Within ωB97X-D3(BJ), gaseous SiH2BrI⁺ (doublet, cation of: bromoiodosilane) is found to have an angle subtended at Si by H and I of 111 °.